DFT results

crystal  case  theory  remark  bond dissociation energy (BDE) at 0 K [eV]
the gas-phase dissociation TaF4(NHMe) → TaF4 + NHMe  -  B2GP-PLYP-D3(BJ)//ωB97X-D3(BJ)  not checked against measurements  4.12
vapor-phase elimination of atomic O from Hf(O)H2 to give HfH2  -  r2SCAN-D4//ωB97X-D3(BJ)  not checked against measurements  8.02
gas-phase dissociation SbH2(SiMe3) → SbH(SiMe3) + H  -  B2GP-PLYP-D3(BJ)//ωB97X-D3(BJ)  not checked against measurements  2.70
bond breaking in a free InI molecule to give neutral In and I atoms  -  B2GP-PLYP-D3(BJ)//ωB97X-D3(BJ)  not checked against measurements  3.32
gas-phase dissociation GaMe(NH2)2 → GaMe(NH2) + NH2  -  r2SCAN-D4//ωB97X-D3(BJ)  not checked against measurements  3.65
the gas-phase dissociation ZnMe2(py) → ZnMe2 + pyridine  py: pyridine  PBE0-D3(BJ)//ωB97X-D3(BJ)  not checked against measurements  0.37
vapor-phase Ir(CO)(PH3) splitting into neutral Ir(CO) and PH3 fragments  -  r2SCAN-D4//ωB97X-D3(BJ)  not checked against measurements  1.84
gas-phase dissociation InCl(OtBu) → InCl + OtBu  -  PBE0-D3(BJ)//ωB97X-D3(BJ)  not checked against measurements  1.12
the gas-phase dissociation MoCp2(NH2) → MoCp(NH2) + Cp  -  PBE0-D3(BJ)//ωB97X-D3(BJ)  not checked against measurements  3.39
the gas-phase dissociation MgBr2 → MgBr + Br  -  ωB97M-V//ωB97X-D3(BJ)  not checked against measurements  4.09
the gas-phase dissociation CuCl(vtms) → CuCl + SiMe3(vinyl)  vtms: vinyltrimethylsilane  B2GP-PLYP-D3(BJ)//ωB97X-D3(BJ)  not checked against measurements  1.96
gas-phase dissociation TiCpF → TiCp + F  -  PBE0-D3(BJ)//ωB97X-D3(BJ)  not checked against measurements; a ground state's spin is unsure  6.60